Crystal & Symmetry & System & Method & Result \\
\hline
Ru9Pt & P-6m2 & at 2.5 GPa & GGA-PBEsol & mean density of states in a window of roughly ±0.2 eV centred on E$_F$ 0.843 states/eV per atom \\
Cu$_2$PtSc$_3$ & #123 & - & optB88-vdW+SOC & mean density of states in a window of roughly ±0.2 eV centred on E$_F$ 0.763 states/eV per atom \\
cubic VBaO$_3$ & - & +3% uniaxial strain along [111], other dimensions held & LAK & mean density of states in a window of roughly ±0.2 eV centred on E$_F$ 0.315 states/eV per atom; DOS spin polarization near E$_F$ 99.98 % \\
Bi$_2$HgHf$_6$ & #189 & on the lattice of Hf6ZnBi2 & r2SCAN+rVV10 & mean density of states in a window of roughly ±0.2 eV centred on E$_F$ 0.488 states/eV per atom \\
AlLaSi$_2$ & #164 & - & GGA-PBEsol & mean density of states in a window of roughly ±0.2 eV centred on E$_F$ 0.315 states/eV per atom \\
Cu$_7$Au$_3$ & #12 & - & GGA-PBEsol & mean density of states in a window of roughly ±0.2 eV centred on E$_F$ 0.285 states/eV per atom \\
AgY$_2$ & #189 & - & LAK & mean density of states in a window of roughly ±0.2 eV centred on E$_F$ 0.637 states/eV per atom \\
Ru$_2$BaGe$_2$ & #70 & at 3 GPa & BEEF-vdW & mean density of states in a window of roughly ±0.2 eV centred on E$_F$ 0.291 states/eV per atom \\